DFT results

Within PBEsol, GeNbTa in I4/mmm, tetragonal is found to have a calculated bandgap of 0.00 eV.
Within HSE06, Y2AlSi in Amm2 is found to have a calculated bandgap of 0.00 eV.
STiZr3 in Pm-3m, cubic was studied in HSE06, where its calculated bandgap equals 0.00 eV.
stannic sulfide in R-3m, rhombohedral (+2.4% uniaxial strain along [1-100], other dimensions held) was studied in HSE06+D3, where its calculated bandgap equals 2.10 eV. Experimentally, unstrained SnS2 (CdI2 type, berndtite, P-3m1) has a band gap of 2.2 eV.
Cu3In2Sb in P4/mmm was studied in AM05, where its calculated bandgap equals 0.00 eV.
BaCl6Ni in R-3m, rhombohedral was studied in SCAN0, where its calculated bandgap equals 1.98 eV.
Ta3NbMo2 in I4/mmm (I4/mmm order with 56% unlike pairs) was studied in PBEsol, where its calculated bandgap equals 0.00 eV.
Within PBEsol+D3, Br5Cs2Li2Na in P1, triclinic is found to have a calculated bandgap of 4.21 eV.
CFN2Nd in Cmcm, orthorhombic was studied in M05-2X, where its calculated bandgap equals 6.41 eV.
Al2WZn in Pmm2, orthorhombic was studied in MS-PBEl, where its calculated bandgap equals 0.00 eV.
Within HSE06, ZrTa3Pt2Ge4 in Cm is found to have a calculated bandgap of 0.00 eV.
Within HSE06, lead(II) zirconate in R-3c, rhombohedral (on the lattice of CaZrO3) is found to have a calculated bandgap of 3.80 eV.
Br6Rb2Ta in Fm-3m, cubic was studied in HSE06, where its calculated bandgap equals 0.00 eV.
KNCO in R3m was studied in HSE06, where its calculated bandgap equals 5.76 eV.
Within mBJ, Mg2GaAl3O8 in R3m (+2.4% biaxial strain in the (10-10) plane) is found to have a calculated bandgap of 5.32 eV.
Ba3Mg4Zn2Sb6 in P31m (-2.4% uniaxial strain along [11-20]) was studied in M06-SX, where its calculated bandgap equals 0.92 eV.